MoNiSi (Imma), lattice fixed to that of MoNiGa by r2SCAN meta-GGA → average nearest-neighbor distance 2.509 Å, mean distance between the silicon site and the 6 closest atoms 2.406 Å
WNi2 (P6/mmm) by HISS (remark: without LO-TO splitting) → top zone-centre optical mode 334 1/cm
SrPt3Ag2 (P6/mmm) by DFT (PBEsol) (remark: without LO-TO splitting) → top zone-centre optical mode 221 1/cm
Rb2AlGaSiGe (Cm) by DFT (PBEsol) → isotropic shear modulus μ (Hill approximation) 22.96 GPa, modulus of elasticity (Hill average) 55.72 GPa, frequency of the highest optical mode at Γ in the computed cell 426.1 1/cm, mixing energy relative to Rb2Ga2SiGe and Rb2Al2SiGe in the P-6m2 structure 2.140 meV atom⁻¹, isotropic Poisson ratio (VRH) 0.213, polycrystalline longitudinal sound velocity 4.268 km/s